formula & symmetry & theory & result \\
\hline
Cr$_2$MnIrN & Pmm2, No. 25 & r²SCAN & field gradient Vzz (Mn) -3.73 ×10²¹ V/m²; field gradient's asymmetry (Mn) 0.10; quadrupole coupling size (Mn) 29.8 MHz; highest NQR line (Mn) 8.92 MHz; field gradient Vzz (N) -1.45 ×10²¹ V/m²; field gradient's asymmetry (N) 0.92 \\
K3Cu2MgCl9 & P-3m1 & HSE06 & sizes of the largest moments within atomic spheres (Cu) 0.70 μB \\
RbPa2Br11 & I4/mcm & r²SCAN+rVV10 & mean Bader charge (Rb) 0.88 e; mean Bader charge (Pa) 2.43 e; mean Bader charge (Br) -0.52 e \\
Sr$_7$CaMn$_4$Fe$_4$O$_{24}$ & R3m, No. 160 & HSE06 & sizes of the largest moments within atomic spheres (Fe) 3.57 μB; sizes of the largest moments within atomic spheres (Mn) 2.77 μB \\
KHg$_2$F$_8$ & C2/m, No. 12 & r²SCAN+rVV10 & sizes of spin moments (with spin-orbit coupling, Hg) 0.17 μB \\
Ca5AuPb4 & P4/mmm & r²SCAN & electrons per atom (filled shells, Au 5d) 9.8; band centre from the Fermi level (filled shells, Au 5d) -4.59 eV; electrons per atom (filled shells, Pb 6s) 1.8; band centre from the Fermi level (filled shells, Pb 6s) -8.54 eV; electrons per atom (filled shells, Pb 6p) 3.5; band centre from the Fermi level (filled shells, Pb 6p) -1.83 eV \\
LiTl3U3Se8 & R-3m & r²SCAN+rVV10 & electrons per atom (filled shells, Se 4p) 4.4; band centre from the valence band top (filled shells, Se 4p) -2.54 eV \\
C$_{10}$H$_{11}$NO$_2$ & P-1, No. 2 & r²SCAN+rVV10 & energy of formation -0.2 eV per atom \\
SrPt2GeSi & P4/nmm & HSE06 & calculated band gap 0.0 eV \\
AuFe₂MnN & P4/mmm & r²SCAN & resistivity times mean free path along worst axis 24.6 ×10⁻¹⁶ Ω m²; spin polarisation of current 50 % \\
Pt$_2$Zn & P2/m, No. 10 & r²SCAN & resistivity times mean free path along worst axis 12.3 ×10⁻¹⁶ Ω m² \\
C$_{12}$H$_{10}$CoN$_6$O$_6$ & P2$_1$/c, No. 14 & r²SCAN+rVV10 & electron mass (at 12° from c) 1.6 m_e; electron mass (at 12° from the normal to the bc plane) 3.3 m_e \\
Co$_3$SnO$_8$ & P6$_3$mc, No. 186 & r²SCAN+U & mean Bader basin volume (Co) 6.7 Å³; mean Bader basin volume (Sn) 10.2 Å³; mean Bader basin volume (O) 12.0 Å³ \\
LaAu$_3$F$_{12}$ & R-3c, No. 167 & r²SCAN & hole mass (in the ab plane) 18 m_e; hole mass (along c) 10 m_e \\
delta′-strontium metasilicate & P2$_1$/c, No. 14 & r²SCAN & elastic constant (C44) 39.3 GPa; elastic constant (C55) 40.3 GPa; elastic constant (C66) 51.2 GPa; elastic constant (C15) -10.4 GPa; elastic constant (C25) -9.5 GPa; elastic constant (C35) 0.1 GPa \\
PdRh$_5$Te$_8$ & F-43m, No. 216 & r²SCAN & unscreened plasma energy of free electrons 2.34 eV; lowest plasmon 17.77 eV; sunlight absorbed by an opaque piece 48 %; daylight through a 10 nm film 26 %; mean interband ε2 from 800 to 2500 nm 26 \\